Compound	Symmetry	System	Method	Density of states within about 0.4 eV of the Fermi energy [states/eV per atom]
Pt2MgGa2	Cm	-	r²SCAN+SOC	0.327
hP16-WB3	P63/mmc	neutral W vacancy (site 2 of 2), 48-atom cell	DFT (PBEsol)	0.156